Simulation summary

* WC (space group P$\bar{6}$m2), WC-type, uniaxial strain perpendicular to (10$\bar{1}$0), lateral lattice parameters fixed: DFT (PBEsol) σ$_{true}$ (tension, ε = 18%) 74.6 GPa, σ$_{true}$ (tension, ε = 21%) 76.7 GPa, σ$_{true}$ (tension, ε = 24%) 75.9 GPa, σ$_{true}$ (tension, ε = 27%) 71.9 GPa